Computed values

crystal, space group, system, functional, work function [eV]
NiAgCu₂, I-4m2, "(100) slab, 3.7 Å slab", PBEsol, 4.72
ordered Mg₀.₆Zn₀.₄O, C2/m, "(100) slab, 4.3 Å slab", PBE, 5.33